{"formula": "clean Mo(110) vs. amorphous TiO2 with 4.1 OH/nm²", "case": "initial uptake of Mo(CO)6 with no inhibitor, precursor at 10 Pa", "xc": "transition-state theory on optB88-vdW//r2SCAN+rVV10 (no better than guessing on published processes)", "remark": "r2SCAN+rVV10 missed its lab check on sticking probabilities; first steps on ideal surfaces, not a film's selectivity; one patch of a glass that a learned potential made; this approach missed its lab check on selectivity; uptake on Mo(110) may be too high", "base-10 logarithm of the uptake rate on Mo(110) relative to TiO2 at 150 °C": 11.1, "base-10 logarithm of the uptake rate on Mo(110) relative to TiO2 at 250 °C": 9.8, "base-10 logarithm of the uptake rate on Mo(110) relative to TiO2 at 350 °C": 8.9}